{"formula": "(101)-oriented L10 VIr surface", "case": "4.4 Å film", "xc": "DFT-LDA", "work function [eV]": 4.4}
{"formula": "(10-10)-oriented PbAl2ZrO6 surface", "sg": "P-3m1", "case": "11.9 Å film", "xc": "hybrid DFT (HSE06)", "mean nearest-neighbour (NN) spacing [Å]": 1.867, "z_max − z_min of the slab's atomic positions [Å]": 10.99, "shortest interatomic contact [Å]": 1.667}
{"formula": "SrMg6Ge2", "sg": "P4/mmm", "case": "Ga substituting for Ge, 1 in 8", "xc": "r2SCAN+SOC", "substitution energy [eV]": 0.2}
{"formula": "SnGe2Si3N8", "sg": "Cc", "xc": "DFT (r2SCAN)", "static εr": 9}
{"formula": "WSnS4", "sg": "Pmmn", "case": "nanosheet, 1 layer", "xc": "DFT-LDA", "N(E) within ~0.2 eV of EF [states/eV per atom]": 0.290}
{"formula": "BaCa", "sg": "P4/nmm", "case": "(100) surface, 7.0 Å film", "xc": "r2SCAN+SOC", "calculated Eg [eV]": 0.0}
{"formula": "Ba2CaMoO6", "sg": "C2/m", "case": "substitutional S on the O site (4-fold site), 1 in 18", "xc": "hybrid DFT (HSE06)", "calculated max. energy gap near EF [eV]": 2.635, "calculated HOMO-LUMO energy gap ΔEHL [eV]": 2.635}
{"formula": "Fe3Al", "sg": "P4/mmm", "xc": "DFT-LDA", "N(E) within ~0.4 eV of EF [states/eV per atom]": 0.895, "spin polarization around the Fermi energy [%]": -38.79, "maximum spin magnetic moment on a single atom [μB]": 2.511, "experiment": "Fe3Al (bcc, CsCl superlattice): ordered moment = 2.14 μB (for Fe, Fe II site)"}